Within PBEsol, the (10-11) surface of RhPd in P-3m1 (9.1 Å film) is found to have a WF of 4.98 eV. Within optB86b-vdW, Pu(010) in #70 (film thickness 4.1 Å) is found to have a WF of 3.46 eV. Within HSE06, ZnPt5Ta4(101) in #123 (film thickness 8.3 Å) is found to have a WF of 4.49 eV. Within HSE06, a neutral Hf_Te center in a sheet of Hf2SiAsTe2 (periodic cell with 54 atoms) (remark: doubtful) is found to have a WF of 4.12 eV. Within HSE06, SnTi2(001) in #63 (film thickness 4.4 Å) is found to have a WF of 4.08 eV. Within LDA, In3Mg8(001) in #12 (film thickness 11.1 Å) is found to have a WF of 3.13 eV. Within HISS, tetragonal GeP(110) (film thickness 5.0 Å) is found to have a WF of 5.24 eV. The (110) surface of Mg3Ir2Ag in P4/mmm (9.0 Å film) was studied in optB88-vdW, where its WF equals 4.57 eV. Within LDA, In3Pd7(110) in #12 (film thickness 7.8 Å) is found to have a WF of 4.89 eV. Within optB88-vdW, IrCr5(110) in #123 (film thickness 6.0 Å) (remark: doubtful) is found to have a WF of 4.87 eV. BiAuCa(110) in #216 (film thickness 14.5 Å) was studied in r2SCAN (remark: doubtful), where its WF equals 3.40 eV. Within PBEsol, ordered MoGe0.5Si1.5(110) in #99 (film thickness 4.6 Å) is found to have a WF of 4.35 eV. Nb4B2SnS(11-20) in #187 (film thickness 6.6 Å) was studied in PBEsol, where its WF equals 4.09 eV. Within r2SCAN, Ga2Zr2La(100) in #139 (film thickness 4.3 Å) is found to have a WF of 3.23 eV. Within vdW-DF-cx, CoRuMgSi(110) in #216 (film thickness 8.2 Å) is found to have a WF of 4.01 eV. In3IrCa3Ge2(10-10) in #189 (film thickness 19.0 Å) was studied in SCAN+rVV10, where its WF equals 3.24 eV.